| crystal | space group | system | expt. | theory | remark | result |
|---|---|---|---|---|---|---|
| Ag3BiSe4 | C2/m | (1 1 -1) slab | - | DFT (r2SCAN) | perhaps lowered by a distortion | surface energy 0.35 J/m2 |
| La36TaW5O72 | P-1 | - | - | DFT (r2SCAN) | the magnetic order is undecided | net magnetic moment 0.01 μB/atom |
| Ti5N2 | C2/c | - | - | DFT (PBEsol) | - | bulk modulus 184 GPa |
| beta-FeMoO4 | C2/m | - | - | r2SCAN+U+rVV10 | - | net magnetic moment 0.00 μB/atom |
| AuTl5Bi2 | C2/c | - | - | DFT (r2SCAN) | - | calculated band gap 0.00 eV |
| Lu2ZrO5 | P-1 | - | - | the study of doping limits (r2SCAN, against HSE06's band edges) | - | p-type doping limit above the valence-band top 1.97 eV; n-type doping limit below the conduction-band bottom 0.80 eV; lower doping limit 0.80 eV |
| VMoO2 | Pc | - | - | r2SCAN+U+rVV10 | - | largest atomic moment 2.00 μB; magnetisation 0.00 T; lead of parallel spins over the best other order -344 meV per magnetic atom |
| GdSc2N3 | P-3m1 | - | - | DFT (r2SCAN) | - | volume 12.7 Å³/atom |
| Zn2SnSiN4 | Pmn21 | - | - | hybrid DFT (HSE06) | - | net magnetic moment 0.00 μB/atom |
| NiWO4 | P2/c | neutral tungsten vacancy defect (Vac_W) | - | r2SCAN+U | - | change of the net moment by a vacancy 0.00 μB |
| Ti2VMo2 | I4/mmm | - | - | DFT (r2SCAN) | the magnetic order is undecided | largest atomic moment 0.44 μB; magnetisation 0.00 T; size of the spin polarisation at Fermi level 0.00 %; lead of parallel spins over the best other order -1 meV per magnetic atom |
| Ba2YFeO5 | P21/c | - | - | r2SCAN+U | - | net magnetic moment 0.00 μB/atom |
| Ta3Te2 | P-3m1 | - | - | r2SCAN+D4 | - | formation energy -0.05 eV/atom |
| Cu10Hg3Cd2Sn5S20 | C2 | - | - | DFT (r2SCAN) | - | shear modulus 25 GPa; Young's modulus 67 GPa |
| pseudobrookite-type CoTi2O5 | - | (0 2 3) slab | - | r2SCAN+U | - | adsorption energy of H2O on a metal or metalloid ion -0.78 eV; adsorption energy of CO on a metal or metalloid ion -0.42 eV; adsorption energy of CO on a metal or metalloid ion less that of H2O 0.36 eV |
| MgFeV(P2O7)2 | P1 | - | - | r2SCAN+U | - | shear modulus 44 GPa; Young's modulus 108 GPa |
| HfMoN2 | Pnma | - | - | a learned potential, on slabs that it relaxed and DFT didn't | - | mean surface energy of the equilibrium shape, from slabs that a learned potential relaxed and DFT didn't 2.566 J/m²; share of the equilibrium shape on its main form of face, from slabs that a learned potential relaxed and DFT didn't 23 %; flatness of the equilibrium shape, from slabs that a learned potential relaxed and DFT didn't 1.01; elongation of the equilibrium shape, from slabs that a learned potential relaxed and DFT didn't 1.02; sphericity of the equilibrium shape, from slabs that a learned potential relaxed and DFT didn't 0.96 |
| InTe2Se | P21/c | - | - | hybrid DFT (HSE06) | - | calculated band gap 0.86 eV |
| GdCo4Sn6 | I-42m | - | - | DFT (r2SCAN) | - | net magnetic moment 0.80 μB/atom |
| Ca3GeSi2O9 | P-1 | (1 0 -1) slab | - | DFT (r2SCAN) | - | surface energy 0.85 J/m2 |
| Hg3CdTe4 | P-43m | - | - | the study of doping limits (r2SCAN+rVV10, against HSE06's band edges) | - | n-type doping limit below the conduction-band bottom -0.52 eV; p-type doping limit above the valence-band top -0.30 eV |
| BaCaSb4 | Pm | (1 0 -2) slab | - | r2SCAN+rVV10 | - | surface energy 0.49 J/m2 |
| Ag4SnSe5 | P-1 | (0 1 -1) slab | - | r2SCAN+rVV10 | - | ionization energy 5.45 eV |
| Fe5Sn | C2/m | (0 1 0) slab | - | DFT (r2SCAN) | - | surface energy 1.84 J/m2 |
| Pb24HfTi7O40 | P1 | - | - | r2SCANh | - | calculated band gap 3.61 eV |
| Hf3TaN | Pm-3m | (1 0 0) slab | - | DFT (r2SCAN) | - | surface energy 1.99 J/m2 |
| MgCd7O8 | Cm | - | - | HSEsol | - | calculated band gap 1.35 eV |
| AlCr4Se8 | F-43m | - | - | DFT (r2SCAN) | - | net magnetic moment 0.85 μB/atom |
| skutterudite CoSb3 | - | - | band gap = 0.23 eV (skutterudite) | hybrid DFT (HSE06) | - | calculated band gap 0.74 eV |
| YAg40Sb7S32 | Cm | - | - | r2SCANh | - | volume 21.4 Å³/atom |
| Zr7N8 | P-1 | - | - | DFT (r2SCAN) | - | elongation of the equilibrium shape 1.01; flatness of the equilibrium shape 1.037; share of the equilibrium shape on its main form of face 30 %; mean surface energy of the equilibrium shape 1.47 J/m²; formation energy of a 5 nm particle -1.716 eV per atom; sphericity of the equilibrium shape 0.83 |
| La24LuIn7O48 | Cm | - | - | r2SCANh | - | formation energy -3.29 eV/atom |